formula & case & functional & remark & segregation energy from its most stable site in bulk Cu (negative if bound) (most stable site) [eV] \\
\hline
H at the Σ5 (310)[001] symmetric tilt grain boundary in fcc Cu & 1.24 solute atoms per nm² & GGA-PBEsol & the same calculation in r2SCAN missed its lab check & -0.21 \\